Computed values

Q: What does PBEsol give for Si: silicon with 1 F and 2 Si added, structure bf5453?
A: The energy relative to the starting structure is -0.14 eV.